{"compound": "CoZnCr4O8", "space_group": "F-43m", "method": "PBE+U", "largest local spin magnetic moment μ_spin [μB]": 2.960}